DFT results

monoclinic Pd2PtCo3O6 in C2/m by LDA → mean density of states in a window of roughly ±0.4 eV centred on EF 0.334 states/eV per atom
orthorhombic Hf3Ta in Pmm2 by PBEsol → formation enthalpy 0.13 eV/atom
Pt3Ni2Ge2Si3 in Cmmm, at 16 GPa by PBE+D3(BJ) → longest Si bond length in the first coordination shell 2.653 Å, ΔV/V0 -9.266 %
BaCaZr2O6 in Amm2 by HSE06@PBE → calculated smallest direct gap 5.638 eV